Computed values

At the HSE level, MnCuCs2I6 (space group I4/mmm) shows a net moment of 0.40 μB/atom. At the r²SCAN level, IrCo2Ni2Al5 (space group P4mm) shows a net moment of 0.15 μB/atom.